{"compound": "Si0.5Ge0.5(100)-(2×1), with one Cl on each dimer atom", "system": "one impact of a neutral 25 eV H atom, incident along the normal, aimed at a point 0.1 Å from the highest Si atom, on a line that passes 0.64 Å from Cl 1.9 Å above the top and 0.10 Å from Si at the top, slab at 0 K, at the moment of the greatest force on the projectile", "method": "r²SCAN", "remark": "not checked against measurements; one trajectory, not a mean", "potential energy (relative to the slab at rest and the projectile far away) [eV]": 9.19}
{"compound": "p(2×2)-reconstructed clean Si(100) with buckled dimers", "system": "one impact of a neutral 25 eV Br atom, 0° off normal, aimed 0.1 Å from the uppermost Si, initial line of flight 0.10 Å from top Si and 1.82 Å from Si at depth 1.4 Å, T_sub = 0 K, at the time step with the largest force on the projectile", "method": "r²SCAN", "remark": "not checked against measurements; one trajectory, not a mean", "potential energy (relative to the slab at rest and the projectile far away) [eV]": 4.33}
{"compound": "initially bare TiN(100), after 5.6 exchanges per nm² of N for O", "system": "one impact of a neutral 25 eV Ar atom, incident along the normal, aimed at a point 0.1 Å from the highest Ti atom, on a line that passes 0.10 Å from Ti 0.2 Å below the top and 1.94 Å from N at the top, slab at 0 K, at the moment of the greatest force on the projectile", "method": "r²SCAN+rVV10 on r²SCAN geometries", "remark": "not checked against measurements; one trajectory, not a mean", "potential energy (relative to the slab at rest and the projectile far away) [eV]": 15.27}
{"compound": "fluorinated monoclinic HfO2(-111), with 18.3 F per nm²", "system": "one impact of a neutral 50 eV Ar atom, incident along the normal, aimed at a point 0.1 Å from the highest atom, which is F, on a line that passes 0.08 Å from F 1.8 Å above the top and 0.69 Å from Hf at the top, slab at 0 K, at the moment of the greatest force on the projectile", "method": "RPBE on r²SCAN geometries", "remark": "not checked against measurements; one trajectory, not a mean", "potential energy (relative to the slab at rest and the projectile far away) [eV]": 23.22}